Hf2Pt9Ge [P4/mmm] was studied in r2SCAN, where its R at λ = 450 nm equals 59 %, its R at λ = 550 nm equals 57 %, its R at λ = 633 nm equals 58 % and its R at λ = 650 nm equals 58 %.

LaPt4Al [Cmmm] was studied in r2SCAN, where its R at λ = 450 nm equals 54 %, its R at λ = 550 nm equals 58 %, its R at λ = 633 nm equals 59 % and its R at λ = 650 nm equals 59 %.